| Crystal | Symmetry | Case | Method | Surface energy [J/m2] |
|---|---|---|---|---|
| SrRuRhSi₂ | I4̄m2, #119 | (100) surface, 8.3 Å film | PET-MAD-S 1.6 (machine-learned potential) | 1.8 |